Simulation summary

At the DFT-PBEsol level, Sc7MoN8 (space group P4/mmm) shows a bulk modulus B of 230 GPa. According to DFT-PBEsol, PrAu3In2 (space group P6_3/mmc) has a bulk modulus B of 96 GPa.